First-principles data

At the hybrid DFT (HSE06) level, Zn replacing Hf near the interface of an amorphous HfO₂ layer on amorphous InGaZn₄O₇ (1.9 Å into the amorphous HfO2 from interface 2, at a site bonded to 8 O) (remark: one site in one model; a metastable level; includes a wider rearrangement of the stack; a charge may be bound only by the small cell; this method missed its lab check; includes rebonding) shows a charge transition level above the a-InGaZn₄O₇ VBM for -1 → -2, at the fixed geometry of the initial charge state of 3.26 eV, a lattice relaxation energy following the vertical -1 → -2 transition of 2.08 eV and an offset ΔQ of the potential energy minima in the configuration coordinate diagram, -1/-2 of 18.2 amu^½ Å.